Computed values

Within LDA, tetragonal Zr$_{8}$Sn (space group I4/mmm) is found to have a calculated E$_{g}$ of 0.00 eV.
MoGe (space group P213) was studied in PET-OMAD-S (machine-learned potential), where its volume equals 15.1 Å³ per atom.
Within GGA-PBEsol, tetragonal SrMg$_{6}$AlIn (space group P4mm) is found to have a bulk modulus B of 39 GPa.
tetragonal GaAl$_{2}$BN$_{4}$ (space group I-4) was studied in r²SCAN, where its electron effective mass equals 0.45 m_e.
Within HSE, the (010) surface of P4N6O (space group Pnnm) (6.9 Å film) is found to have an average distance from each atom to its closest neighbor of 1.548 angstrom, a film thickness measured between the outermost atomic centers of 5.406 angstrom and a minimum nearest-neighbour distance of 1.512 angstrom.
Substitutional silver on the gold site ($\mathrm{Ag_{Au}}$) (site 3 of 3) in orthorhombic Ca$_{2}$Au$_{4}$Zn$_{3}$Ga (space group C222) (sublattice concentration 1/12) was studied in r²SCAN, where its energy of substitution equals 1.01 eV.
Within evGW0@PBEsol, a 2D sheet of monoclinic W$_{2}$SeTe$_{3}$ (space group P2$_{1}$/m) (1-layer slab) is found to have a calculated smallest valence-to-conduction band gap at the same k-point of 1.929 eV.
orthorhombic V$_{2}$FeGa (space group Ama2) was studied in PET-OMat-S (machine-learned potential), where its Hill shear modulus equals 81.56 GPa, its VRH Young's modulus equals 210.8 GPa, its polycrystalline Poisson's ratio ν (Hill average) equals 0.292, its polycrystalline P-wave velocity equals 6.113 km/s, its polycrystalline transverse sound velocity equals 3.311 km/s and its Debye temperature Θ$_{D}$ from the average sound velocity equals 471.6 K.
Within CAM-B3LYP, rhombohedral BaSrScBiO$_{6}$ (space group R3) (remark: doubtful: it includes the strain energy of another functional's geometry) is found to have a formation energy referenced to the R-3 phases of Ba$_{2}$ScBiO$_{6}$ and Sr$_{2}$ScBiO$_{6}$ of 11.38 meV per atom.
A slab model of the (10-11) surface of Mg$_{2}$LaAs$_{2}$ (~10 Å thick, indexed on the ordered crystal's axes, outermost As replaced by Bi) was studied in GGA-PBEsol, where its N(E) within ~0.2 eV of E$_{F}$ equals 0.556 states/eV per atom.
Within EV93, the (101) face of tetragonal Ti$_{4}$WGe$_{3}$ (space group I4/mcm) (11.3 Å thick) is found to have a N(E) within ~0.2 eV of E$_{F}$ of 0.883 states/eV per atom.
Within MACE-MPA-0 (machine-learned potential), monoclinic Fe$_{3}$Co$_{6}$Ni$_{2}$Pd$_{4}$ (space group Cm) is found to have a ΔH$_{f}$ of 0.08 eV atom⁻¹.
monoclinic Pd$_{8}$SbP$_{2}$ (space group C2/m) was studied in r²SCAN, where its a-axis lattice constant equals 7.372 angstrom, its unit-cell parameter b equals 10.82 angstrom, its cell parameter along the c axis equals 4.387 angstrom and its lattice parameter β (conventional cell) equals 104.8 °.
Within PET-OMat-S (machine-learned potential), monoclinic Sn$_{5}$GeSi$_{5}$C (space group Cm) is found to have a Hill shear modulus of 34.20 GPa, a VRH Young's modulus of 86.24 GPa, a highest Γ-point phonon frequency of the simulation cell of 489.5 1/cm, a formation energy referenced to the Cm phases of Sn$_{6}$Si$_{5}$C and Ge$_{6}$Si$_{5}$C of 22.24 meV per atom, a polycrystalline Poisson's ratio ν (Hill average) of 0.261 and a theoretical Vickers hardness (H$_{v}$, empirical model) of 5.165 GPa.
ZrTiCo2Ni12 (space group I4/mmm) was studied in EAM (force field), where its volume equals 11.7 Å³ per atom.
Within PBEsol+D3(BJ), a 2D sheet of δ-gallium selenide (space group P6$_{3}$mc) (1-layer slab) is found to have a cleavage energy E$_{cl}$ of 0.47 J/m^2.
Substitutional manganese on the nickel site ($\mathrm{Mn_{Ni}}$) (site 4 of 4) in trigonal Ru$_{4}$IrNi$_{2}$ (space group P3m1) (Mn doping level: 6.25%) was studied in GGA-PBEsol, where its N(E) within ~0.4 eV of E$_{F}$ equals 1.117 states/eV per atom, its spin polarisation in the vicinity of the Fermi level equals 2.05 %, its total spin moment per cell equals 1.692 μB and its largest local magnetic moment (spin contribution) equals 2.310 μB.
tetragonal Pd$_{4}$AuZn$_{5}$ (space group P4/mmm) was studied in GGA-PBEsol, where its volume equals 14.0 Å³ per atom.
The (101) surface of CsCuF3 (space group P4/mbm) (11.7 Å film) was studied in SOGGA, where its net magnetic moment μ equals 0.03 Bohr magnetons per atom.
orthorhombic Hf$_{5}$ZrP$_{2}$As$_{2}$ (space group Amm2) was studied in GGA-PBEsol, where its volume equals 19.1 Å³ per atom.
Within r²SCAN, neutral antisite iron on the platinum sublattice ($\mathrm{Fe_{Pt}}$) in cubic MoFe$_{4}$Pt (space group F-43m) (supercell size: 24 atoms, reference: pure elements) (remark: doubtful) is found to have a formation enthalpy of 1.32 eV.
Within r²SCAN, Ni7PdPt8 (space group I4/mmm) (middle pair) is found to have a N(E) within ~0.4 eV of E$_{F}$ of 1.049 states/eV per atom, a spin polarisation in the vicinity of the Fermi level of -53.60 %, a total spin moment per cell of 19.56 μB, a largest local magnetic moment (spin contribution) of 1.000 μB and an E(pair) − E(isolated defects) of 0.007 eV.
Within SOGGA, monoclinic La$_{2}$Lu$_{2}$Te$_{2}$SeS (space group P2/m) is found to have a volume of 26.1 Å³ per atom.
Ti2Rh4Ni2B (space group I4/mmm) was studied in vdW-DF2, where its N(E) within ~0.2 eV of E$_{F}$ equals 0.648 states/eV per atom.
A nitrogen-for-carbon substitution in SrHfB2C2 (space group P-3m1) (1 out of 8) was studied in r²SCAN, where its N(E) within ~0.4 eV of E$_{F}$ equals 0.223 states/eV per atom.
Within HSE, tetragonal Fr$_{2}$WOCl$_{5}$ (space group I4mm) is found to have a N(E) within ~0.4 eV of E$_{F}$ of 0.291 states/eV per atom.
Within GGA-PBEsol, the neutral calcium vacancy ($\mathrm{V_{Ca}}$) in monoclinic LiCa$_{2}$RuO$_{6}$ (space group P2$_{1}$/c) (supercell size: 40 atoms, reference: pure elements) (remark: doubtful) is found to have a formation enthalpy of 7.85 eV.
Within r2SCAN+rVV10, cubic NbWCo$_{4}$ (space group F-43m) is found to have a net magnetic moment μ of 1.25 Bohr magnetons per atom.
monoclinic Rh$_{2}$Co$_{8}$Pt (space group C2/m) was studied in GGA-PBEsol, where its calculated E$_{g}$ equals 0.00 eV.
orthorhombic Al$_{3}$InSbTe$_{3}$ (space group Immm) was studied in WC, where its N(E) within ~0.4 eV of E$_{F}$ equals 0.335 states/eV per atom.
Within HSE, substitutional phosphorus on the sulfur site ($\mathrm{P_{S}}$) (4-fold site) in monoclinic MgMnBi$_{2}$S$_{4}$Br$_{2}$ (space group C2/m) (sublattice concentration 1/12) (remark: not the ground state) is found to have a calculated width of the largest electronic gap close to E$_{F}$ of 1.071 eV, a calculated energy separation between the highest filled and lowest empty states of 0.617 eV, a total spin moment per cell of 14 μB and a largest local magnetic moment (spin contribution) of 4.507 μB.
Within r²SCAN, the (100) face of tetragonal CaCo$_{2}$B$_{2}$N (space group I4/mmm) (6.9 Å thick) (remark: doubtful) is found to have a spin polarisation in the vicinity of the Fermi level of -6.41 %.